Simulation summary

As measured, BaCu2SnS4 (trigonal, P31) has a density of 4.616 g/cm³ (single crystal, calculated from X-ray cell). r2SCAN+rVV10 predicts that BaCu2SnS4 (P3121) has a calculated density of 4.66 g/cc, an energy relative to the most stable decomposition products of -10 meV/atom and an atomization energy per atom of 4.24 eV/atom. DFT (PBEsol) gives IrB2 (Pmmn) a calculated density of 12.59 g/cc, an energy relative to the most stable decomposition products of 48 meV/atom and a total DOS at the Fermi energy of 0.27 per eV per atom. BEEF-vdW predicts that MgCu2-type Fe2Y has a calculated density of 6.71 g/cc, an energy relative to the most stable decomposition products of -10 meV/atom and a total DOS at the Fermi energy of 1.15 per eV per atom. DFT (r2SCAN) gives Nb24TmLa7O72 (Cm) (non-spin-polarized) a calculated density of 5.16 g/cc. hybrid DFT (HSE06) predicts that Cs24Cr7O28As (P1) has a calculated density of 4.70 g/cc and an energy relative to the most stable decomposition products of 16 meV/atom. r2SCAN+rVV10 gives CdCu2GeTeSe3 (Cm) a calculated density of 5.84 g/cc, an energy relative to the most stable decomposition products of 17 meV/atom and an atomization energy per atom of 3.37 eV/atom. DFT (r2SCAN) predicts that Sc4As3Se (Cmmm) has a calculated density of 4.91 g/cc, an energy relative to the most stable decomposition products of 1 meV/atom, an atomization energy per atom of 5.10 eV/atom and a total DOS at the Fermi energy of 0.24 per eV per atom. Experiment gives ScAlO3 (Pnma) a density of 4.28 g/cm³ (perovskite). DFT (r2SCAN) predicts that scandium aluminate perovskite (Pnma) has a calculated density of 4.29 g/cc, an energy relative to the most stable decomposition products of 15 meV/atom and an atomization energy per atom of 6.80 eV/atom. r2SCAN+rVV10 gives Ge7OsTe16 (I-4) a calculated density of 5.78 g/cc, an energy relative to the most stable decomposition products of 105 meV/atom and an atomization energy per atom of 3.17 eV/atom. r2SCAN+rVV10 predicts that SnCu2K2Te4 (Ibam) has a calculated density of 4.98 g/cc, an energy relative to the most stable decomposition products of 45 meV/atom and an atomization energy per atom of 3.16 eV/atom. r2SCAN+rVV10 gives InYTe3 (Cmc21) a calculated density of 5.41 g/cc, an energy relative to the most stable decomposition products of 25 meV/atom and an atomization energy per atom of 3.93 eV/atom. r2SCAN+U gives VCrLaCaO6 (Pc) a calculated density of 5.55 g/cc and an energy relative to the most stable decomposition products of 11 meV/atom. DFT (r2SCAN) gives OsCa4N4 (P-1) a calculated density of 4.94 g/cc, an energy relative to the most stable decomposition products of 92 meV/atom, an atomization energy per atom of 4.74 eV/atom and a total DOS at the Fermi energy of 0.10 per eV per atom. r2SCAN+rVV10 gives MgSb2Se4 (C2/m) a calculated density of 5.18 g/cc, an energy relative to the most stable decomposition products of -3 meV/atom and an atomization energy per atom of 3.23 eV/atom. DFT (r2SCAN) predicts that Ba3(BO3)2 (barium orthoborate) (R-3c) has a calculated density of 4.98 g/cc, an energy relative to the most stable decomposition products of 7 meV/atom and an atomization energy per atom of 6.25 eV/atom. In experiments on LaP (Fm-3m), the density is 5.18 g/cm³ (cubic, theoretical density) and the cohesive energy is 1050 kJ/mol (heats of formation). DFT (r2SCAN) gives rock-salt lanthanum phosphide a calculated density of 5.04 g/cc, an energy relative to the most stable decomposition products of -235 meV/atom and an atomization energy per atom of 5.48 eV/atom. r2SCAN+rVV10 predicts that InNb3O9 (P21) has a calculated density of 5.75 g/cc, an energy relative to the most stable decomposition products of 58 meV/atom and an atomization energy per atom of 6.44 eV/atom. DFT (r2SCAN) predicts that Pt2Se (Pnma) has a calculated density of 14.07 g/cc, an energy relative to the most stable decomposition products of 303 meV/atom, an atomization energy per atom of 4.61 eV/atom and a total DOS at the Fermi energy of 0.47 per eV per atom. hybrid DFT (HSE06) gives Cr4Al3PdMg4S16 (P2/m) a calculated density of 3.17 g/cc and an energy relative to the most stable decomposition products of 37 meV/atom. r2SCAN+rVV10 predicts that Zn2MgSe3 (Cc) has a calculated density of 4.60 g/cc, an energy relative to the most stable decomposition products of 20 meV/atom and an atomization energy per atom of 3.24 eV/atom. DFT (r2SCAN) predicts that CrFeY2O6 (P21/c) has a calculated density of 5.73 g/cc, an energy relative to the most stable decomposition products of 6 meV/atom and an atomization energy per atom of 6.35 eV/atom. r2SCAN+rVV10 gives MgK2Se2 (Ibam) a calculated density of 2.85 g/cc, an energy relative to the most stable decomposition products of -30 meV/atom and an atomization energy per atom of 3.27 eV/atom. When SrSiO3 (hexagonal SrSiO3) is measured, the density is 3.65 g/cm³ (single crystal). r2SCAN+rVV10 gives cubic perovskite strontium metasilicate a calculated density of 5.59 g/cc, an energy relative to the most stable decomposition products of 225 meV/atom and an atomization energy per atom of 6.15 eV/atom. r2SCAN+rVV10 predicts that Gd2BiO2 (I4/mmm) has a calculated density of 9.00 g/cc, an energy relative to the most stable decomposition products of -104 meV/atom, an atomization energy per atom of 6.28 eV/atom and a total DOS at the Fermi energy of 0.12 per eV per atom.